Computed values

With PW91, we obtain for the Heusler TiCo2Mn (110) surface (slab thickness = 4.1 Å) (remark: doubtful: it includes the strain energy of another functional's geometry) a surface energy of 2.12 J/m².
With PBEsol, we obtain for the CdHgS2 (11-20) surface (R3m, rhombohedral) (slab thickness = 8.4 Å) (remark: doubtful: it includes the strain energy of another functional's geometry) a surface energy of 0.31 J/m².
With PET-OMAD-S (machine-learned potential), we obtain for the WMo2Si6 (001) surface (C222, orthorhombic) (slab thickness = 6.6 Å) a surface energy of 1.96 J/m².
With vdW-DF2, we obtain for the HfGeO4 (100) surface (Cmmm, orthorhombic) (slab thickness = 9.7 Å) (remark: doubtful: it includes the strain energy of another functional's geometry) a surface energy of 0.93 J/m².
Calculations on the (110) surface of FePt2Ni (P4/mmm) (7.7 Å film) with PET-OMat-S (machine-learned potential) yield a surface energy of 2.12 J/m².
Calculations on the pyrite-type MgTe2 (111) surface (slab thickness = 4.1 Å) with PBE yield a surface energy of 0.66 J/m².
With r2SCAN, we obtain for the GeSiO4 (100) surface (Cmmm, orthorhombic) (slab thickness = 9.2 Å) a surface energy of 1.46 J/m².
With PBE, we obtain for the (100) surface of β-Ga2O3 (C2/m) (6.0 Å film) (remark: doubtful: it includes the strain energy of another functional's geometry) a surface energy of 0.52 J/m².
With PBE, we obtain for the (110) surface of NaYAgIn (P4mm) (10.3 Å film) a surface energy of 0.59 J/m².
Calculations on the MgZnO2 (010) surface (Pmc21, orthorhombic) (slab thickness = 11.2 Å) with LDA (remark: doubtful: it includes the strain energy of another functional's geometry) yield a surface energy of 1.57 J/m².
Calculations on the WSiGe (010) surface (Cmmm, orthorhombic) (slab thickness = 11.9 Å) with RPBE (remark: doubtful: it includes the strain energy of another functional's geometry) yield a surface energy of 1.51 J/m².
Calculations on the (11-20) surface of SrCuSb (P63/mmc) (4.5 Å film) with PBEsol yield a surface energy of 0.83 J/m².